According to r2SCAN+rVV10, bis(ethylbenzene)molybdenum adsorbed on a full inhibitor layer of aniline (bound by aniline → C6H6N* + ½ H2; 2.6 per nm²), less one molecule per cell, on bare Mo(110) slab (surface cell area 1.54 nm²) (remark: not checked against measurements; a structure isn't fully relaxed) has a molecular E_ads, negative for exothermic adsorption of -1.43 eV.
According to optB88-vdW//r2SCAN+rVV10, (cyclopentadienyl)tris(dimethylamido)hafnium adsorbed on a full inhibitor layer of benzotriazole (bound by benzotriazole + OH* → C6H4N3* + H2O; 2.1 per nm²), less one molecule per cell, on amorphous SiO2 surface with an OH density of 4.1 nm⁻² (surface cell area 1.45 nm²) (remark: not checked against measurements; one patch of a glass that a learned potential made; the reference layer relaxed to a lower form; the slab has a lower form) has a molecular E_ads, negative for exothermic adsorption of -1.25 eV.
According to optB88-vdW//r2SCAN+rVV10, isopropoxodimethylaluminium adsorbed on a full inhibitor layer of bis(dimethylamino)dimethylsilane (bound by SiMe2(NMe2)2 → SiC4H12N* + C2H6N*; 1.3 per nm²) on bare W(110) slab (surface cell area 1.48 nm²) (remark: not checked against measurements) has a molecular E_ads, negative for exothermic adsorption of -0.69 eV.
According to rev-vdW-DF2//r2SCAN+rVV10, RuO4 adsorbed on a full inhibitor layer of 3-hexyne (bound by hexyne → C6H9* + ½ H2; 3.2 per nm²) on bare Ru(0001) slab (surface cell area 1.57 nm²) (remark: not checked against measurements; the adsorbed precursor is ionized, so this holds only at about one per cell) has a molecular E_ads, negative for exothermic adsorption of -0.90 eV.
According to optB88-vdW//r2SCAN+rVV10, MoF6 adsorbed on non-crystalline RuO2 skin on Ru(0001) carrying 3.8 OH groups per nm² (native oxide of ruthenium, modelled) (surface cell area 1.57 nm²) (remark: not checked against measurements; a structure isn't fully relaxed; its electronic state is in doubt; one patch of a glass that a learned potential made; the reference surface relaxed to a lower form) has a molecular E_ads, negative for exothermic adsorption of -1.35 eV.
According to optB88-vdW//r2SCAN+rVV10, MoCl5 adsorbed on a full inhibitor layer of methanesulfonic acid (bound by MeSO3H + OH* → CH3SO3* + H2O; 3.6 per nm²) on amorphous Al2O3 surface with an OH density of 7.2 nm⁻² (surface cell area 1.11 nm²) (remark: not checked against measurements; one patch of a glass that a learned potential made; the slab has a lower form) has a molecular E_ads, negative for exothermic adsorption of -1.15 eV.
At the r2SCAN+rVV10 level, HfI4 adsorbed on a full inhibitor layer of acetic acid (bound by AcOH + OH* → C2H3O2* + H2O; 6.7 per nm²) on amorphous HfO2 with 6.7 OH per nm² (1.19 nm² cell) (remark: not checked against measurements; one patch of a glass that a learned potential made) shows a molecular E_ads, negative for exothermic adsorption of -1.68 eV.
According to r2SCAN+rVV10, 1,3-diisopropylimidazol-2-ylidene adsorbed on bare TiN(100) (1.16 nm² cell) (remark: not checked against measurements; crowded by its periodic images) has a molecular E_ads, negative for exothermic adsorption of -1.78 eV.